BaW₂TeO₉ in P2₁, monoclinic by DFT (r2SCAN) -> hole Frohlich coupling 6.65, mean longitudinal polar phonon 49 meV